DFT results

Cu [Fm-3m], foreign Pb atom on the (111) crystal face, surface: unreconstructed (557), step type: A, terrace width: 12.4 Å, step length per Pb: 7.6 Å, substitution site: step-edge Cu
functional: PBEsol
remark: converged only to about 0.04 eV
WF shift vs. the pristine surface: -0.07 eV

In2O3 (amorphous), In atom (bonded to 6 O; 3.95 Å from the defect) at an O vacancy with one H 3.3 Å away (charge -1; as H on metal; the missing O was bonded to 3 In; the metals nearest to the vacant site are In at 1.4 Å, In at 1.9 Å, In at 2.3 Å, In at 3.1 Å and In at 3.8 Å)
functional: r2SCAN
remark: not checked against measurements; a learned potential made the glass; metals trap two of the electrons, and in HSE06 such forms are almost never as stable as charge +1; without the cell's charged background, about 0.2 eV higher per unit of positive charge; with the core hole its sign may differ
In 1s binding energy shift without final-state effects, relative to the In average in the defect-free film: -0.08 eV
initial-state In 1s core-level binding energy shift relative to the same atom in the defect-free structure: 0.13 eV

clean (110) facet of InAs, etch step *AsH + HF(g) → F (on 1 In) + *AsH-H (HF splitting its H-F bond; once the site has reacted with 1 HF), 1.57 nm² supercell
functional: HSE06-D3(BJ)//r²SCAN+rVV10
remark: not checked against measurements; other bonds change too
energy of the same dissociation from the separated reactants to its lowest product found, which may be bonded otherwise than in the equation: -0.32 eV

monoclinic HfO2(001) after amination, with bridge-bonded NH2 at 3.8 nm⁻² and bridge-bonded OH at 3.8 nm⁻², F atom (bonded to Hf of the surface; accepting an H bond from N; one of 2 alike) of reacted XeF2 (split into Xe (with no bond to the surface) and 2 × F (on Hf)), adsorbed at a surface density of 0.95 × 10¹⁴ per cm²
functional: PBEsol ΔSCF on r²SCAN+rVV10 geometries
remark: its lab check passed, but had no case like this; the surface is metastable, as it has a lower form; other products may be lower
F 1s core ionization energy (relative to the vacuum level of the surface with no adsorbate, calibrated using one experimental peak): 687.82 eV

bare Mo(110) surface, band of the bend of CH bonded to two C and two Mo (the 3rd highest in wavenumber of 3 such; one mode per cell) at the reacting site after the step aniline → NHPh* + H* (aniline dissociates at a bond to H), 1.1 nm² supercell
functional: rev-vdW-DF2
remark: not checked against measurements; the product may have lower forms
infrared intensity per cell for polarization perpendicular to the surface: 7.9 km/mol

a shorted capacitor of tetragonal (P4mm) PbZr0.5Ti0.5O3 (001) between Ir-ended IrAl(001) electrodes, 17 cation planes thick, ending in PbO, ordered alloy, CsCl-type IrAl strained to fit the film, abrupt single-domain model, at the interface that the polarization points away from
functional: r²SCAN+rVV10
remark: not checked against measurements; the electrode is strained by up to 5.7%
interlayer spacing between the last cation layer of the film and the first electrode layer: 2.58 Å
rumpling of the electrode's first atomic plane: 0.17 Å
net Bader charge on the half of the electrode adjacent to the interface: 1.71 e/nm²
average net Bader charge of the outermost O in the film: -1.09 e
maximum protrusion of film oxygen beyond the film's outermost cations: 0.59 Å

amorphous HfO2 film on amorphous Al2O3, O atom (bonded to 3 Al at 1.77 to 1.92 Å; 4.6 Å from the defect's centre; 2.5 Å into the amorphous Al2O3 from the interface) at an O vacancy (charge +2; 0.1 Å into the amorphous Al2O3 from the interface) in a stack
functional: r²SCAN ΔSCF on HSE06 geometries
remark: atoms' shifts narrowly missed their lab check; one small model of the interface; includes a wider rearrangement of the stack; atoms move off their sites; a lower structure may be missing
XPS binding-energy shift of O 1s from the same atom's defect-free value: 1.17 eV

rutile GeO2 (P42/mnm) with Si on 6.25% of the Ge sites (2.2×10²¹ cm⁻³), periodic array of neutral dopants, at the undoped r2SCAN lattice, site symmetry mmm
functional: r2SCAN
remark: not checked against measurements
mean radius R1 of the first coordination shell of Si: 1.812 Å
shortest bond length around Si: 1.798 Å
largest distance from Si to a nearest neighbor: 1.841 Å
displacement of the Si atom from its ideal lattice site: 0.00 Å
mean nearest-neighbour distance at the substitution site in the pristine host: 1.888 Å